Calculated properties

* Cs₂MoF₅ in P4/mmm, tetragonal: DFT-PBEsol largest local magnetic moment (spin contribution) 2.426 μB
* CuGa₂PSe₂ in I4̄m2, tetragonal: SevenNet-0 (machine-learned potential) elastic constant C44 29.99 GPa, Poisson's ratio (Hill) 0.345, longitudinal sound speed in the polycrystalline material 4.437 km s⁻¹, vt (polycrystal) 2.156 km s⁻¹, Debye temperature ΘD from the average sound velocity 257.7 K